First-principles data

PtAl2 (Fm-3m), V_Al–B complex / r²SCAN+rVV10 on rescaled r²SCAN geometries (remark: not checked against measurements; the lowest interstitial has a host atom off its site, which may take a high barrier to reach; in the undisturbed crystal it would dissolve less, bind to vacancies much more strongly and perhaps move faster) / log₁₀ cv for 50% B trapping at 100 °C (cv in vacancies per host atom) -14.5 / log₁₀ cv for 50% B trapping at 400 °C (cv in vacancies per host atom) -8.2 / log₁₀ cv for 50% B trapping at 800 °C (cv in vacancies per host atom) -5.3